First-principles data

1. hydroxylated rutile SnO2(110), with 4.7 terminal OH and 4.7 bridging OH per nm², ordered monolayer of the silanetriol C6H8O3Si (O-H* + R-Si(OH)3 → O-Si(OH)2R* + H2O, R = phenyl), 2-molecule cell, 4.66 molecules/nm²: optB88-vdW on rev-vdW-DF2 geometries (remark: not checked against measurements; sensitive to the slab's thickness; the silanes aren't cross-linked; includes a rearrangement of the surface) SAM formation energy per molecule vs the unfunctionalized surface and gas-phase precursor (negative if exothermic) -0.68 eV
2. Ru(0001) surface with a 1/4 ML p(2×2) oxygen adlayer in hcp hollow sites, C atom (in C13H17HfO; bonded to 3 H and C; 1.7 Å above the adsorbate-free surface's top heavy atom) of reacted Hf(MeCp)2Me(OMe) (split into C13H17HfO (on O) and CH3 (on Ru)), areal coverage of 0.57 per square nanometer: r²SCAN ΔSCF on r²SCAN+rVV10 geometries (remark: its lab check passed, but had no case like this; other products may be lower) C 1s core-level binding energy relative to EF (calibrated against one experimental peak) 284.53 eV
3. reaction AlH3(N(CH3)3)* → AlH2(N(CH3)3)* + H* on Al/Ni-terminated NiAl(110) precovered with 2.4 dmap per nm², 1.64 nm² cell, dmap: 1-dimethylamino-2-propoxide: harmonic transition-state theory on r²SCAN+rVV10//rev-vdW-DF2 (remark: the same calculation in rev-vdW-DF2 missed its lab check on clean surfaces' barriers; the layer has a lower arrangement that the search missed; may be too fast, as any rise to the separated fragments isn't counted) decadic logarithm of the forward rate coefficient in s⁻¹ at 200 °C 12.3, decadic logarithm of the forward rate coefficient in s⁻¹ at 300 °C 12.5, decadic logarithm of the forward rate coefficient in s⁻¹ at 400 °C 12.6
4. hexagonal GaN, As(N)-Cd(Ga) complex, charge 0, spin 1/2, about Cs symmetry, nucleus: N with 3 Ga at 1.90 to 1.92 Å and 1 Cd at 2.12 Å, 3.47 Å from the atom with the most spin, mean of 3 alike: DFT-HSE06 atomic p spin population ρp (PAW sphere) 0.049 electrons